First-principles data

compound, space group, theory, result, expt.
SrCdBiSb, Pnma, r2SCAN meta-GGA, volume per atom 31.2 Å3/atom, -
Mg5Be2B12, P6/mmm, DFT (PBE), total magnetic moment per atom 0.00 μB/atom, -
RbTlSe, Pnma, r²SCAN+rVV10, K_0 17 GPa, -
Co2Pt8Ge, P4/mmm, r2SCAN meta-GGA, formation enthalpy -0.16 eV atom⁻¹, -
Ce2Yb7O10, P2/m, r²SCAN+U, volume per atom 14.8 Å3/atom, -
Rb2BaAu4Te4, Pmm2, r2SCAN meta-GGA, total magnetic moment per atom 0.00 μB/atom, -
GeIrO4, I4_1md, r2SCAN meta-GGA, crystal density 9.07 g/cm³; atomisation energy per atom 5.08 eV atom⁻¹, -
Sr2La3Sb3As, P6_3/mcm, r2SCAN meta-GGA, volume per atom 32.6 Å3/atom, -
orthorhombic sodium perchlorate, -, DFT (PBE), crystal density 2.34 g/cm³; energy relative to the most stable decomposition products 61 meV per atom; atomisation energy per atom 3.06 eV atom⁻¹, "density = 2.5 g/cm³ (orthorhombic, single crystal), cohesive energy = 2.818 eV per atom"
layered perovskite LiLaTiO4, -, r²SCAN+rVV10, total magnetic moment per atom 0.00 μB/atom, -
K2NaSc3Zr2O10, Cm, r²SCAN+rVV10, shear modulus G 36 GPa; Young's modulus E 93 GPa, -
bismuth oxytelluride (Bi2O2Te), I4/mmm, HSE06 hybrid DFT, calculated smallest valence-to-conduction band separation at the same k-point 1.66 eV, -
KCdI3, Pnma, r2SCAN meta-GGA, formation enthalpy -1.09 eV atom⁻¹, -
Mn2Ni4AlSi, R-3m, r2SCAN meta-GGA, calculated E_gap 0.00 eV, -
LiTi3O2N2, C2/m, r2SCAN meta-GGA, K_0 228 GPa, -
YMgFeCo, Pmma, r2SCAN meta-GGA, maximum magnetic moment on an individual atom 2.75 μ_B; saturation magnetization 0.00 T; magnitude of the spin polarization at the Fermi level 0.0 %; energy change from FM to the most stable non-FM ordering -11 meV per magnetic atom, -
K2Y2FeO5, P1, r²SCAN+U, formation enthalpy -2.74 eV atom⁻¹, -
Rb3NaCoH6, R-3m, r2SCAN meta-GGA, q_Bader(H) -0.52 e, -
titanium aluminium carbide 312 MAX phase, -, r2SCAN meta-GGA, total magnetic moment per atom 0.00 μB/atom, -
hemimorphite (Zn4Si2O7(OH)2·H2O), -, r²SCAN+rVV10, crystal density 3.52 g/cm³; energy relative to the most stable decomposition products 17 meV per atom; atomisation energy per atom 4.62 eV atom⁻¹, "density = 3.45 g/cm³ (hemimorphite, specific gravity)"
Na2Cu2ZnSe3, P6_3mc, r2SCAN meta-GGA, K_0 38 GPa, -
cobalt(IV) oxide (CoO2), I-42d, r2SCAN meta-GGA, total magnetic moment per atom 0.00 μB/atom, -
HfMnNi2Be2, Cmmm, r2SCAN meta-GGA, maximum magnetic moment on an individual atom 3.03 μ_B; saturation magnetization 0.50 T; magnitude of the spin polarization at the Fermi level 21 %; energy change from FM to the most stable non-FM ordering 30 meV per magnetic atom, -
SiBrF3, R3m, HSE06 hybrid DFT, calculated smallest valence-to-conduction band separation at the same k-point 6.80 eV, -